First-principles data

hexagonal HfZr2 (space group P-62m) was studied in DFT-r2SCAN, where its magnetic moment per atom equals 0.0 Bohr magnetons per atom.
Within r²SCAN+rVV10, CsGaSi2O6 (space group I41/a) is found to have a volume of 16 Å3/atom.
Within DFT-r2SCAN, RbCrH2S (space group Cmcm) is found to have a volume of 20 Å3/atom.
BaCd2(PO4)2 (space group R-3) was studied in DFT-r2SCAN, where its formation energy per atom equals -2.4 eV/atom.
Within DFT-r2SCAN, UTi2O6 (space group C2/m) (remark: the magnetic order is undecided) is found to have a maximum local magnetic moment of 1.65 μB, a μ_0M_s of 0.21 T and an energetic preference for ferromagnetism over the lowest-lying alternative ordering of 0.0 meV per magnetic atom.
hexagonal Co6PdPt (space group P63/mmc) was studied in DFT-r2SCAN, where its formation energy per atom equals 0.0 eV/atom.
orthorhombic BaMnP2 (space group Imm2) was studied in DFT-r2SCAN, where its calculated Eg equals 0.0 eV.
tetragonal Hf2ZrO6 (space group P42/nmc) was studied in DFT-r2SCAN, where its magnetic moment per atom equals 0.0 Bohr magnetons per atom.